DFT results

Q: What does r2SCAN+rVV10 with HSE06 band edges give for a chlorine monovacancy in C21H14BrClN2 (space group P-1)?
A: The zero phonon line (hole capture at charge -1) is 3.38 eV, the relaxation energy (hole capture at charge -1) is 0.57 eV, the mean phonon energy (hole capture at charge -1) is 107 meV, the classical barrier to nonradiative capture (hole capture at charge -1) is 3.51 eV, the emission peak if radiative (hole capture at charge -1) is 2.82 eV and the emission width at 300 K (hole capture at charge -1) is 0.59 eV.